First-principles data

## Al3Ta (I4/mmm), interstitial O next to a vacancy of Ta, D022 structure
PBEsol + defect scattering theory results
remark: not checked against measurements; only the initial slope, as a whole at.% may add far less; spin-orbit coupling would change it
orientationally averaged specific residual resistivity (dilute limit): 74.8 μΩ cm per at.%

## Al8Mo3 (C2/m), interstitial C next to a vacancy of Mo, vacancy on the 4i Mo site, in a hole beside the vacant site, cell with β = 101°
RPBE + defect scattering theory results
remark: not checked against measurements; only the initial slope, as a whole at.% may add far less; may not be converged with the cell's size
orientationally averaged specific residual resistivity (dilute limit): 11900 μΩ cm per at.%

## Al2Ti (Cmmm), interstitial N next to a vacancy of Al, vacancy on the 2d Al site, in a hole beside the vacant site, with the a axis shorter than b
LAK + defect scattering theory results
remark: not checked against measurements
orientationally averaged specific residual resistivity (dilute limit): 18.8 μΩ cm per at.%

## AuAl (No. 11), O at a vacancy of Au near Au on Al's site, replacing one 2e Al atom whose nearest neighbor is Au at 2.61 Å, cell with β = 92°
LAK + defect scattering theory results
remark: not checked against measurements; less reliable, as a host atom has left its site; may depend on the cell's size
orientationally averaged specific residual resistivity (dilute limit): 31.1 μΩ cm per at.%

## Ru2Al3 (No. 139), vacancy–oxygen complex (V_{Al}–O_{i}), vacancy on the 2a Al site
PBEsol + defect scattering theory results
remark: not checked against measurements; only metastable, as the same atoms are lower as a pair
orientationally averaged specific residual resistivity (dilute limit): 52.3 μΩ cm per at.%

## CoSi2 (Fm-3m), interstitial Ti next to a vacancy of Co, in a hole beside the vacant site
LAK + defect scattering theory results
remark: not checked against measurements; probably only metastable against splitting into two defects
residual resistivity per atomic percent in the dilute limit: 17.0 μΩ cm per at.%

## calcium monosilicide (CaSi) (No. 63), vacancy–carbon complex (V_{Ca}–C_{i}), in a hole beside the vacant site
r2SCAN + defect scattering theory results
remark: not checked against measurements
orientationally averaged specific residual resistivity (dilute limit): 79.9 μΩ cm per at.%
dρ_0,a/dc (c → 0): 70.6 μΩ cm per at.%
specific residual resistivity along the b axis (dilute limit): 120 μΩ cm per at.%
specific residual resistivity along the c axis (dilute limit): 48.9 μΩ cm per at.%

## Al2Lu (No. 227), vacancy–nitrogen complex (V_{Al}–N_{i})
LAK + defect scattering theory results
remark: not checked against measurements
residual resistivity per atomic percent in the dilute limit: 45.6 μΩ cm per at.%

## nickel monosilicide (NiSi) (No. 62), N at a vacancy of Ni near Ni on Si's site
PBEsol + defect scattering theory results
remark: not checked against measurements; another form has nearly the same energy
orientationally averaged specific residual resistivity (dilute limit): 34.1 μΩ cm per at.%

## Al3Hf (No. 139), added Hf atom, having taken the site of one Al, which it pushed off, D022 structure
r2SCAN + defect scattering theory results
remark: not checked against measurements; less reliable, as a host atom has left its site
orientationally averaged specific residual resistivity (dilute limit): 18.9 μΩ cm per at.%
dρ_0,a/dc (c → 0): 18.9 μΩ cm per at.%
specific residual resistivity along the c axis (dilute limit): 18.8 μΩ cm per at.%

## osmium monosilicide (OsSi) (No. 221), vacancy–oxygen complex (V_{Si}–O_{i})
PBEsol + defect scattering theory results
remark: not checked against measurements; spin-orbit coupling would change it
residual resistivity per atomic percent in the dilute limit: 46.2 μΩ cm per at.%

## Al3Li (Pm-3m), interstitial Cl
PBEsol + defect scattering theory results
remark: not checked against measurements; less reliable, as a host atom has left its site
residual resistivity per atomic percent in the dilute limit: 13.0 μΩ cm per at.%

## Ir (Fm-3m), interstitial C next to a vacancy of Ir
PBEsol + defect scattering theory results
residual resistivity per atomic percent in the dilute limit: 5.32 μΩ cm per at.%

## zirconium trialuminide (Al3Zr) (No. 221), vacancy–nitrogen complex (V_{Al}–N_{i})
RPBE + defect scattering theory results
remark: not checked against measurements
residual resistivity per atomic percent in the dilute limit: 12.1 μΩ cm per at.%

## Al6Re (Cmcm), rearranged defect that began as C on Al's site, begun on the 8e Al site
RPBE + defect scattering theory results
remark: not checked against measurements; only the initial slope, as a whole at.% may add far less; a host atom left its site as it relaxed; another form has nearly the same energy
orientationally averaged specific residual resistivity (dilute limit): 101 μΩ cm per at.%